Calculated properties

rev-vdW-DF2//r2SCAN+rVV10 run on GeF4 adsorbed on α-cristobalite SiO2(101) with 4.9 single silanols per nm², coverage 0.61 per nm², intact (remark: the same calculation in r2SCAN+rVV10 missed its lab check; at best metastable, as a reacted form is lower in r2SCAN+rVV10) finished: E_ads (negative for stable adsorption) = -0.46 eV